DFT results

K$_{2}$GeF$_{6}$ [#164], -1% axial strain in the [0001] direction
functional: r²SCAN
elastic strain energy: 0.402 meV/atom
applied uniaxial stress (σ > 0 for tension): -0.547 GPa

hexagonal CuSe, +1.6% axial strain in the [0001] direction
functional: PET-OMat-S (machine-learned potential)
elastic strain energy: 1.758 meV/atom
applied uniaxial stress (σ > 0 for tension): 1.710 GPa

ordered Si$_{0.5}$Sn$_{0.5}$ [#69], -2.4% (010) biaxial strain
functional: GFN1-xTB (tight binding)
remark: doubtful: it relaxed to a cell whose proportions differ from the given one's by over 8%
elastic strain energy: 8.914 meV/atom
mean in-plane stress (negative in compression): -2.234 GPa

21R-SiC, -1% axial strain in the [1-100] direction
functional: EDIP (force field)
elastic strain energy: 1.264 meV/atom
applied uniaxial stress (σ > 0 for tension): -3.893 GPa

bunsenite (NiO), -1% (110) biaxial strain
functional: MACE-MPA-0 (machine-learned potential)
elastic strain energy: 2.348 meV/atom
mean in-plane stress (negative in compression): -3.897 GPa

CoNi$_{4}$Cu$_{5}$ [#187], +3% equibiaxial strain in (0001), other strain components zero
functional: EAM (force field)
elastic strain energy: 20.61 meV/atom
mean in-plane stress (negative in compression): 8.786 GPa

Ta$_{2}$MoVC$_{4}$ [#166], +1.5% (0001) biaxial strain
functional: PET-OMAD-S (machine-learned potential)
elastic strain energy: 6.889 meV/atom
mean in-plane stress (negative in compression): 7.131 GPa

ScCu$_{3}$In$_{2}$O$_{6}$ [#12], +1.5% axial strain in the [010] direction
functional: SevenNet-l3i5 (machine-learned potential)
elastic strain energy: 1.099 meV/atom
applied uniaxial stress (σ > 0 for tension): 1.683 GPa

Ga$_{2}$AlP$_{3}$ [#119], -2.4% equibiaxial strain in (001), other strain components zero
functional: GFN1-xTB (tight binding)
elastic strain energy: 13.01 meV/atom
mean in-plane stress (negative in compression): -4.158 GPa

Ag4CuAl5 [P-6m2], +1.12% shear strain between [11-20] and [0001]
functional: EAM (force field)
remark: doubtful: it relaxed to a cell whose proportions differ from the given one's by over 8%
elastic strain energy: 0.139 meV/atom
τ: 0.241 GPa

ScInGaN3 [P3m1], -0.8% biaxial strain in the (10-10) plane
functional: GGA-PBEsol
elastic strain energy: 2.016 meV/atom
mean in-plane stress (negative in compression): -3.340 GPa

ZnS [P63mc], -2% biaxial strain in the (0001) plane
functional: Stillinger-Weber (force field)
elastic strain energy: 6.560 meV/atom
mean in-plane stress (negative in compression): -3.072 GPa

BiSb$_{3}$SeTe$_{5}$ [#8], -1% (001) biaxial strain
functional: PET-MAD-S 1.6+D3(BJ) (machine-learned potential)
elastic strain energy: 1.303 meV/atom
mean in-plane stress (negative in compression): -0.663 GPa

SnPb$_{2}$S$_{3}$ [#71], +4.5% (001) biaxial strain
functional: GGA-PBE
elastic strain energy: 31.22 meV/atom
mean in-plane stress (negative in compression): 3.931 GPa

ZnSiO$_{3}$ [#155], +3% axial strain in the [11-20] direction
functional: MACE-MPA-0 (machine-learned potential)
elastic strain energy: 4.166 meV/atom
applied uniaxial stress (σ > 0 for tension): 4.799 GPa

rock-salt GaN, -4.5% (001) biaxial strain
functional: SevenNet-0+D3(BJ) (machine-learned potential)
elastic strain energy: 37.07 meV/atom
mean in-plane stress (negative in compression): -15.76 GPa

ordered InP$_{0.8}$As$_{0.2}$ [#44], +3% axial strain in the [010] direction
functional: GGA-PBE
elastic strain energy: 5.784 meV/atom
applied uniaxial stress (σ > 0 for tension): 2.254 GPa

W2MoO9 [Cmmm], +3% biaxial strain in the (010) plane
functional: PET-OMat-S (machine-learned potential)
elastic strain energy: 36.34 meV/atom
mean in-plane stress (negative in compression): 11.74 GPa

ordered Hf$_{0.5}$Zr$_{0.5}$O$_{2}$ [#115], +2% equibiaxial strain in (001), other strain components zero
functional: GGA-PBEsol
elastic strain energy: 15.53 meV/atom
mean in-plane stress (negative in compression): 11.40 GPa

3R-WS$_{2}$, +0.8% axial strain in the [11-20] direction
functional: GFN1-xTB (tight binding)
elastic strain energy: 0.655 meV/atom
applied uniaxial stress (σ > 0 for tension): 1.521 GPa

Sc$_{2}$InN$_{3}$ [#164], -2.4% (0001) biaxial strain
functional: PET-MAD-S 1.6 (machine-learned potential)
elastic strain energy: 20.43 meV/atom
mean in-plane stress (negative in compression): -12.17 GPa

2H-MoTe$_{2}$, -2% (0001) biaxial strain
functional: DFT-LDA
elastic strain energy: 10.70 meV/atom
mean in-plane stress (negative in compression): -3.567 GPa

Si [#12], -0.8% (001) biaxial strain
functional: PET-OMat-S (machine-learned potential)
elastic strain energy: 1.245 meV/atom
mean in-plane stress (negative in compression): -1.198 GPa

WMoS4, sheet, -1.5% biaxial strain in its plane
functional: Stillinger-Weber (force field)
elastic strain energy: 5.978 meV/atom
mean in-plane stress (σ$_{xx}$ + σ$_{yy}$)/2 (negative in compression): -2.352 N/m